DFT results

MoNi2O6 [P-1] was studied in r2SCAN+U, where its density equals 4.85 g/cm³, its energy above competing phases equals 46 meV/atom and its states at Fermi level equals 0.11 per eV per atom. FeF3 [I-4] was studied in r2SCANh, where its formation energy equals -2.50 eV per atom. When FeF3 (trigonal, R-3c) is measured, the formation enthalpy is -1042 kJ/mol. Fe2Bi4O9 [P1] was studied in r2SCAN+rVV10, where its largest atomic moment equals 3.60 μB, its magnetisation equals 0.00 T and its lead of parallel spins over the best other order equals -304 meV per magnetic atom. Within r2SCAN+rVV10, Bi2Nd3Na5O10 [P-1] is found to have a volume of 15.1 Å³ per atom. Within r2SCAN+rVV10, HfSbPS6 [P-1] is found to have a density of 4.05 g/cm³, an energy above competing phases of 49 meV/atom and a cohesive energy of 4.26 eV/atom. Mn3NbHfGe [P6_3mc] was studied in r2SCAN, where its net magnetic moment equals 0.00 μB per atom. Within r2SCAN+rVV10, Mg5Se3S2 [P-1] is found to have a formation energy of -1.55 eV per atom. TiPd2PbO5 [P2_1/c] was studied in r2SCAN, where its net magnetic moment equals 0.00 μB per atom.